a-InGaZnO (In:Ga:Zn = 1:2:1) with one O atom replaced by F, in place of an O atom that had three Ga nearest neighbors at 1.82, 1.85 and 2.09 Å | DD-PBE0 (remark: a learned potential made the glass; not checked against measurements; one site in one model) | Fermi level, counted upwards from the conduction band minimum, at which the ion takes two electrons and parts into a neutral O vacancy and a distant ion (charge +1): -0.14 eV
Cu(100) (clean surface), ordered monolayer of the thiol C6HF5S (R-SH → RS* + ½ H2, R = pentafluorophenyl), areal density 3.16 nm⁻², 2-molecule supercell | optB88-vdW on rev-vdW-DF2 geometries (remark: this kind of calculation missed its lab check; without the metal adatoms that real thiolates bind; such changes were mostly too negative; noisy by about 0.05 eV) | WF shift vs. uncoated substrate: 0.35 eV
H2 adsorbed on Si-terminated Mo3Si(110) precovered with 17.7 H per nm², A = 1.35 nm² | optB88-vdW//rev-vdW-DF2 (remark: the same calculation in rev-vdW-DF2 missed its lab check on clean surfaces; an adsorbed state may be short-lived; the search may have missed a lower arrangement of the layer) | adsorption energy ΔE_ads (exothermic negative): -0.10 eV | coverage-induced change in adsorption energy from the clean surface (positive if weaker): 0.22 eV
bare monoclinic HfO2(001), surface Hf atom (bonded to 5 O and H; 0.9 Å below the adsorbate-free surface's top heavy atom) beside intact adsorbed GeH4, coverage 0.95 per nm² | r2SCAN ΔSCF on r2SCAN+rVV10 geometries (remark: its lab check passed, but had no case like this; the surface is metastable, as it has a lower form; its calibration, in a metal, may not carry over; at best metastable, as a reacted form is lower; less sure for a transition metal in a compound) | binding energy Eb of the hafnium 4f7/2 level with respect to the vacuum level of the surface without adsorbates (calibrated to one measured line): 22.12 eV
amorphous InGaZnO4 with 6.9 OH/nm², band of the antisymmetric C-H stretch of CH3 bonded to Al (2 modes per cell) at the reacting site after the step O-H* + O-AlMe2* → (O)2AlMe* + CH4 (earlier: AlMe3 monomer binds at O-H and loses Me as CH4), simulation cell of 1.2 nm² | r2SCAN+rVV10 (remark: one small patch, and a learned potential made the glass; noisy force constants; the product may have lower forms) | Cartesian interatomic force constant along the bond: 29.9 eV/Å²
N on O's site near the interface of amorphous HfO2 on amorphous InGaZn4O7, 0.2 Å into the amorphous InGaZn4O7 from interface 2, at a site bonded to 2 Hf + 1 Zn | HSE06 hybrid DFT (remark: one site in one model; the glass itself may hold the carrier; includes a wider rearrangement of the stack; not converged with the cell's size; this method missed its lab check; includes rebonding) | E − EV of amorphous InGaZn4O7 for the vertical +3 → +4 transition: 0.65 eV | reorganisation energy released in charge state +4 after vertical charge transition from +3: 1.46 eV | offset ΔQ of the potential energy minima in the configuration coordinate diagram, +4/+3: 4.9 amu^½ Å
Re(0001) (clean surface), ordered monolayer of the amine C6H7N (R-NH2 → RNH2*, R = phenyl), areal density 5.08 nm⁻², 2-molecule supercell | rev-vdW-DF2 (remark: this kind of calculation missed its lab check; such changes were mostly too negative; not every molecule is bonded to the surface) | WF shift vs. uncoated substrate: -1.90 eV
bond-breaking step SiHN(CH3)2* → N(CH3)2* + SiH* on the Mo/Si-terminated (110) slab of tetragonal MoSi2 | optB88-vdW//rev-vdW-DF2 (remark: not checked against measurements) | reaction energy with each species adsorbed separately: 0.12 eV
substrate-free graphene, one impact of a neutral 25 eV Ar atom, incident along the normal, aimed at a point 0.1 Å from the highest C atom, on a line that passes 0.10 Å from C at the top and 1.36 Å from C at the top, slab at 0 K, depths below the host's highest atom, negative above it | r2SCAN molecular dynamics (remark: one trajectory, not a mean) | potential energy change at 71.9 fs: 10.86 eV | potential energy change at 95.3 fs: 11.77 eV | potential energy change at 136.8 fs: 10.08 eV
Au_3/RuAl(110) (clean surface), lowest-energy flat-lying configuration | DFT (PBEsol) | r_min(Au-Au) within the cluster: 2.84 Å | min. distance to a surface aluminum atom: 2.47 Å | qB(cluster): -1.50 e | total Hirshfeld spin moment of the cluster: 0.0 μB | binding energy of the cluster to the surface, relative to the free cluster in the same frozen geometry (positive if bound): 7.87 eV
bulk GaP (F-43m) in which 1.56% of the phosphorus sites are occupied by tellurium (impurity density 3.9×10²⁰ cm⁻³), neutral dopants arranged periodically, cell fixed to the undoped r2SCAN cell | r2SCAN meta-GGA (remark: the same calculation in HSE06 missed its lab check) | change in optical m* on switching on spin-orbit coupling for the pristine host in the rigid-band approximation (RBA) at the same n-type carrier density: 0.0 %
aqueous conversion of [La(H3SiO4)(OH)(H2O)6]⁺ (square antiprismatic, singlet, ligand bound by 1 O, protonated at O ×3) to [La(H3SiO4)(OH)(H2O)4]⁺ (octahedral, singlet, ligand bound by 1 O, protonated at O ×3), balanced by liquid water; ligand, in any protonation state: silicate | LC-ωPBE-D3(BJ)/SMD//B3LYP-D4 with no outer waters (remark: not checked against measurements) | standard free energy change ΔG° at 25 °C: 11.5 kJ/mol
GaAl3P4 in No. 215, Sb_P center, ordered alloy | DD-RSH-CAM | only stable charge state q: 0.00 e
Mn-substituted In2O3 (Ia-3, 3.12% of In atoms replaced, dopant density 9.5×10²⁰ cm⁻³), periodically repeated neutral dopants, site with 6 O neighbors and point symmetry 2, r2SCAN lattice constants of the pristine host, no SOC | TASK on r2SCAN geometries (remark: not checked against measurements; another form is close in energy, and other methods may prefer it) | CB group velocity divided by that of the pristine host, corrected for supercell folding and taken at the level one electron per impurity atom would reach: 0.98 | Bloch spectral weight of the unfolded CB where EF would lie if each dopant donated one electron: 98 % | Mn contribution to the conduction band at the energy reached by filling it with one electron per dopant: 0.6 % | contribution of the replaced host atom to the conduction band before doping, at the Fermi level for one electron per dopant: 1.7 %
SiBrI2 adsorbate on the Si termination of HfSi(210) (axis convention b < c < a) | RPBE//rev-vdW-DF2 (remark: the same calculation in rev-vdW-DF2 missed its lab check; some starts fell apart, so it may be short-lived) | formation energy relative to HBr(g), SiH4(g), HI(g) and H2(g): -3.19 eV
InAl3As4 in P-43m, P on Al's site, an ordered alloy | r2SCAN with HSE06 band edges (remark: a charge may not be stable) | (-/2-) defect level above the top of the valence band: 2.14 eV | (-/2-) defect level below the bottom of the conduction band: 0.01 eV